DFT results

* NaFeBr$_{4}$ in #62: r2SCAN+U+rVV10 ΔH$_{f}$ -1.02 eV atom⁻¹